DFT results

Q: What does HLE16 give for the (010) face of monoclinic In2GaAlSe6 (indium gallium aluminum selenide) (space group C2/c) (slab thickness = 8.2 Å)?
A: The theoretical band gap is 0.9 eV.

Q: What does PBEsol give for TaMn2Fe2Cd (space group C2)?
A: The theoretical band gap is 0.0 eV.

Task: estimate the HSE06 result for the rhombohedral GaAl4P2As3 (11-20) surface (space group R3m) (slab thickness = 7.9 Å).
Answer: theoretical band gap 1.9 eV

Task: estimate the vdW-DF-cx result for Ca3InGa (space group Cmcm).
Answer: theoretical band gap 0.0 eV